Simulation summary

Calculations on Pd$_{5}$GaP in #123 with optB88-vdW yield a density of states within about 0.2 eV of the Fermi level of 0.131 states/eV per atom. Calculations on Nb$_{3}$Mo$_{3}$RuIr in #25 with vdW-DF3-opt1 yield a density of states within about 0.2 eV of the Fermi level of 1.007 states/eV per atom. Calculations on CuCoPd2As2 in P-4m2 with HSE06 yield a density of states within about 0.2 eV of the Fermi level of 0.433 states/eV per atom, a spin polarisation near the Fermi level of -5.40 % and a largest spin moment on one atom of 2.035 μB. Calculations on Mo4N3 in I4/mmm (on the lattice of Nb4N3) with PBEsol yield a density of states within about 0.2 eV of the Fermi level of 0.997 states/eV per atom. With HISS, we obtain for Hf$_{4}$AuSnN$_{2}$ in #187 a density of states within about 0.2 eV of the Fermi level of 0.293 states/eV per atom. With MN15-L, we obtain for ZrNbN$_{2}$ in #59 a density of states within about 0.2 eV of the Fermi level of 0.392 states/eV per atom. Calculations on ZnPt$_{2}$In in #25 ((010)-plane biaxial strain: +0.5%) with HSE06 yield a density of states within about 0.2 eV of the Fermi level of 0.225 states/eV per atom, a mean Fermi velocity of 12.64 10⁵ m/s, an energy relative to the unstrained cell of 0.605 meV/atom and a mean in-plane stress, positive in tension of 1.302 GPa. Calculations on Sn$_{4}$GeSi$_{3}$ in #160 (shear strain of +2.25% between the [1$\bar{1}$00] and [0001] directions) with PBEsol (remark: doubtful) yield a density of states within about 0.2 eV of the Fermi level of 0.223 states/eV per atom. With HSE06, we obtain for Au6CdAg in Cmmm a density of states within about 0.2 eV of the Fermi level of 0.236 states/eV per atom. With rSCAN, we obtain for rock-salt niobium carbide (shear strain of +5.4% between the [110] and [001] directions) a density of states within about 0.2 eV of the Fermi level of 0.353 states/eV per atom, a mean Fermi velocity of 8.263 10⁵ m/s, an energy relative to the unstrained cell of 18.38 meV/atom and a shear stress of 9.820 GPa. Calculations on HfZrO in P3m1 (+3.6% shear strain between [0001] and [1-100]) with r²SCAN yield a density of states within about 0.2 eV of the Fermi level of 0.250 states/eV per atom, a mean Fermi velocity of 6.138 10⁵ m/s, a Drude plasma energy (mean over directions) of 4.229 eV, a resistivity times mean free path, ρλ (mean over directions) of 18.45 10⁻¹⁶ Ω m², an energy relative to the unstrained cell of 7.049 meV/atom and a shear stress of 3.944 GPa. With HSE06, we obtain for Pt$_{2}$Sn in #139 a density of states within about 0.2 eV of the Fermi level of 0.287 states/eV per atom and a mean Fermi velocity of 12.40 10⁵ m/s. Calculations on SiSn in #156 ((10$\bar{1}$0)-plane biaxial strain: +2.4%, cell clamped out of plane) with OFR2 yield a density of states within about 0.2 eV of the Fermi level of 0.173 states/eV per atom. Calculations on TaIr$_{5}$Al$_{4}$ in #123 with r²SCAN yield a density of states within about 0.2 eV of the Fermi level of 0.184 states/eV per atom. With HSEsol, we obtain for CrAl in #221 (remark: not the ground state) a density of states within about 0.2 eV of the Fermi level of 0.219 states/eV per atom, a spin polarisation near the Fermi level of -64.04 % and a largest spin moment on one atom of 2.949 μB. With HSE06, we obtain for IrPt in #221 a density of states within about 0.2 eV of the Fermi level of 1.046 states/eV per atom and a mean Fermi velocity of 4.794 10⁵ m/s. With LDA, we obtain for Sc$_{2}$IrCu in #225 ((110)-plane biaxial strain: +2.4%, cell clamped out of plane) a density of states within about 0.2 eV of the Fermi level of 0.642 states/eV per atom and a mean Fermi velocity of 4.629 10⁵ m/s. With HSE06, we obtain for LaRuCoB$_{2}$ in #119 a density of states within about 0.2 eV of the Fermi level of 0.141 states/eV per atom, a shear modulus (Hill average) of 69.37 GPa, a Young's modulus (Hill average) of 176.7 GPa, an elastic constant C11 of 312.7 GPa, an elastic constant C12 of 78.13 GPa and an elastic constant C13 of 55.48 GPa. Calculations on YZnGa in #186 (external pressure of 4 GPa) with HSE06 yield a density of states within about 0.2 eV of the Fermi level of 0.105 states/eV per atom. With r²SCAN, we obtain for Hf2PdSi2 in Immm (at 1.5 GPa) a density of states within about 0.2 eV of the Fermi level of 0.487 states/eV per atom. Calculations on CaRh$_{3}$SnGe in #187 with PBEsol+SOC (remark: doubtful) yield a density of states within about 0.2 eV of the Fermi level of 0.352 states/eV per atom. Calculations on Ti2TaMo3 in P2/m with r²SCAN yield a density of states within about 0.2 eV of the Fermi level of 1.109 states/eV per atom, a Drude plasma energy (mean over directions) of 6.125 eV and a resistivity times mean free path, ρλ (mean over directions) of 6.656 10⁻¹⁶ Ω m². Calculations on Mg$_{6}$PtIn$_{2}$ in #189 with HSE06 (remark: doubtful) yield a density of states within about 0.2 eV of the Fermi level of 0.279 states/eV per atom. With LAK, we obtain for MoPt2-type WPt$_{2}$ a density of states within about 0.2 eV of the Fermi level of 0.536 states/eV per atom and a mean Fermi velocity of 5.772 10⁵ m/s.